First-principles data

Compound & Space group & System & Method & Remark & Result \\
\hline
SnGeSeTe & R3m & - & PBEsol & - & lowest zone-center optical phonon frequency (negative if imaginary) 69.97 cm^-1 \\
WSnS3Se & Imm2 & - & r2SCAN+SOC & - & near-Fermi-level density of states (DOS, window half-width ≈ 0.4 eV) 0.317 states/eV per atom \\
Hf$_2$PtS$_4$Se$_2$ & P3m1 & neutral vacancy on the S sublattice (site 4 of 4), 36-atom cell, from the pure elements & r2SCAN+D3(BJ) & - & formation energy 4.69 eV \\
ScNbB3 & Cmcm & (001) surface, 9.3 Å film & PET-MAD-S 1.6 (machine-learned potential) & - & surface energy γ 3.38 J/m² \\
cesium silver niobium sulfide Cs$_2$AgNbS$_4$ & P$\bar{1}$ & Cd on the Ag site, 1 in 4 & r2SCAN & - & total spin magnetic moment of the cell 1 μB; maximum site-projected spin moment 0.320 μB \\
C15 PuRh$_2$ & - & neutral vacancy on the Pu sublattice, 24-atom cell & PBEsol & - & mean radial displacement of the defect's first coordination shell (positive outward) -0.044 Å; maximum host-atom displacement Δr$_{max}$ 0.288 Å \\
TiVO4 & Pmc21 & - & PBEsol+DMFT & - & largest local d moment surviving at long times in the paramagnet 0.961 μB; maximum instantaneous local moment of a d shell 1.581 μB \\
Cs2Zn3Cd5P2As4 & Fmm2 & - & r2SCAN & - & volume per atom 25.7 Å³ per atom \\
sodium lutetium rhodium antimonide NaLuRhSb & Imm2 & - & PBEsol+DMFT & - & largest local d moment surviving at long times in the paramagnet 0.000 μB; maximum instantaneous local moment of a d shell 1.130 μB \\
Rh$_5$Pt$_2$ intermetallic & I4/mmm & (001)-oriented surface, 13.4 Å film & r2SCAN+SOC & - & WF 5.56 eV \\
rhodium palladium telluride RhPd$_3$Te$_6$ & R3 & Fe on the Pd site (site 2 of 3), 1 in 12 & HSE06 & - & total spin magnetic moment of the cell 3.436 μB; maximum site-projected spin moment 2.754 μB \\
Y$_2$IrRh intermetallic & P4/mmm & Pt on the Rh site, 1 in 8 & HSE06 & - & near-Fermi-level density of states (DOS, window half-width ≈ 0.4 eV) 0.344 states/eV per atom \\
Zr$_6$AuSn$_2$ intermetallic & P31m & - & LDA & - & near-Fermi-level density of states (DOS, window half-width ≈ 0.4 eV) 1.033 states/eV per atom \\
spinel GeCu2O4 & I41/amd & Ga substituting for Ge, 1 in 4 & SOGGA & - & computed E$_{LUMO}$ − E$_{HOMO}$ 0.000 eV \\
hexagonal Laves phase Be$_2$Re & - & (10$\bar{1}$0)-oriented surface, 11.3 Å film & PBEsol & - & near-Fermi-level density of states (DOS, window half-width ≈ 0.2 eV) 0.466 states/eV per atom \\
CaPtPdGa$_5$ intermetallic & Imm2 & - & SevenNet-l3i5 (machine-learned potential) & - & bulk modulus B$_0$ 70 GPa \\
V$_4$Al$_3$ intermetallic & I4/mmm & (100)-oriented surface, 6.2 Å film & r2SCAN & - & surface energy γ 2.45 J/m² \\
SrZn intermetallic & Pnma & - & r2SCAN+D3(BJ)-ATM & - & computed band-gap energy 0.00 eV \\
Ti$_8$Ge$_4$AlSnPb$_2$ & C2/m & - & MACE-MPA-0 (machine-learned potential) & - & modulus of rigidity (Hill average) 20.85 GPa; E$_{Hill}$ 57.96 GPa; ω$_{max}$(Γ) of the simulation cell 276.3 cm^-1; ν$_{VRH}$ 0.390; longitudinal sound speed in the polycrystalline material 4.129 km/s; v$_t$ (polycrystal) 1.755 km/s \\
Ti$_2$PSe$_2$ & R$\bar{3}$m & - & r2SCAN+rVV10 & doubtful: it includes the strain energy of another functional's geometry & formation energy per atom -1.30 eV/atom \\
Mg5Pd4Ni & P4/mmm & - & PBEsol & - & lowest zone-center optical phonon frequency (negative if imaginary) 61.04 cm^-1 \\
scandium rhodium carbide ScRh$_3$C & Pm$\bar{3}$m & neutral O interstitial defect, 35-atom cell, from the pure elements & r2SCAN+D3(BJ)-ATM & - & formation energy -1.41 eV \\
magnesium lanthanum copper arsenide MgLaCuAs$_2$ & P3m1 & - & r2SCAN & - & CBM effective mass 0.50 m₀ \\
NbNi8 & - & (100) film, about 11 Å thick ({110} on the underlying cubic axes), with Pd for the outermost Ni & HSE06 & - & near-Fermi-level density of states (DOS, window half-width ≈ 0.2 eV) 0.275 states/eV per atom; spin polarization near the Fermi level -25.82 %; maximum site-projected spin moment 0.827 μB \\
α-NbPt$_3$ & - & (100)-oriented surface, 4.6 Å film & PBEsol & - & near-Fermi-level density of states (DOS, window half-width ≈ 0.2 eV) 0.926 states/eV per atom \\
LaGaAl$_3$ intermetallic & I4mm & - & PBEsol & - & lowest zone-center optical phonon frequency (negative if imaginary) 99.44 cm^-1 \\
Au$_3$Al$_3$SeS$_5$ & Cm & - & PBEsol & doubtful & hole eff. mass (directional harmonic avg.) 0.593 m₀ \\
barium silver silicide BaAgSi & Immm & (100)-oriented surface, 6.7 Å film & BLYP & - & near-Fermi-level density of states (DOS, window half-width ≈ 0.2 eV) 0.648 states/eV per atom \\
ordered Ba$_{0.5}$Ca$_{1.5}$Ge & Pmc2$_1$ & - & optPBE-vdW & doubtful: the gap is so narrow that the bands may be inverted & hole eff. mass (directional harmonic avg.) 0.278 m₀ \\
MnFe$_2$Ni$_3$ intermetallic & P4/nmm & - & PBEsol & - & near-Fermi-level density of states (DOS, window half-width ≈ 0.4 eV) 1.189 states/eV per atom; spin polarization near the Fermi level 17.87 %; modulus of rigidity (Hill average) 97.90 GPa; E$_{Hill}$ 249.1 GPa; C$_{11}$ 224.6 GPa; C$_{12}$ 155.7 GPa \\
La$_2$CoAg intermetallic & P2$_1$/m & (110)-oriented surface, 10.3 Å film & PBEsol & - & computed band-gap energy 0.00 eV \\
LaPdGa2Si & Imm2 & (100) surface, 4.2 Å film & PBEsol & - & near-Fermi-level density of states (DOS, window half-width ≈ 0.2 eV) 0.686 states/eV per atom \\